Simulation summary

1. Ni8AuCoSn2 (space group P3m1): r²SCAN near-Fermi-level density of states (DOS, window half-width ≈ 0.4 eV) 0.875 states/eV per atom, electron spin polarization in an energy window around E_F -25.62 %, maximum spin magnetic moment on a single atom 1.954 μB
2. TiIrO4 (space group Pmmm): BEEF-vdW near-Fermi-level density of states (DOS, window half-width ≈ 0.4 eV) 0.318 states/eV per atom